compound & system & functional & largest force drawing H back toward the surface [eV/Å] & upward shift of the hydrogen atom where the force is largest [angstrom] & angle between the flight direction and the surface normal as the H comes clear [degrees] & surface-parallel component of the H kinetic energy at escape [eV] & kinetic energy in the slab upon escape of the hydrogen atom [eV] & maximum substrate atom displacement at the moment of H escape [angstrom] \\
\hline
pristine W(110) after an uptake of 10.6 H atoms nm⁻² & recoil ejection of H from the surface, kick along the outward normal to the H atom, which has 3 H-W bonds to the surface and is outermost, 0.85 nm² cell at 0 K, one trajectory after a recoil of 3.454 eV & r2SCAN molecular dynamics & 2.11 & 0.98 & 39 & 0.11 & 0.01 & 0.04 \\
germanium (100) (clean p(2×2) asymmetric-dimer starting surface, HCl uptake 0.8 nm⁻²) & recoil ejection of H from the surface, kick along the outward normal to the H atom, which has 1 H-Ge bond to the surface and lies 0.52 Å below the highest atom, 1.28 nm² cell at 0 K, one trajectory after a recoil of 3.266 eV & r2SCAN molecular dynamics & 2.67 & 0.53 & 22 & 0.03 & 0.02 & 0.03 \\